HSE06@PBE gives a neutral aluminum antisite on the gallium site (Al$_{Ga}$) in Al$_{3}$Ga$_{2}$In$_{2}$P$_{7}$ (#119) (simulation box of 28 atoms) a computed widest gap near the Fermi level of 2.225 eV and a computed gap between filled and empty levels of 2.225 eV.

DFT-HSE06 gives BaO$_{6}$SnSrZr (#82) (remark: doubtful: it includes the strain energy of another functional's geometry) an energy of mixing from Sr2ZrSnO6 and Ba2ZrSnO6 in the I4/m structure of 9.267 meV/atom.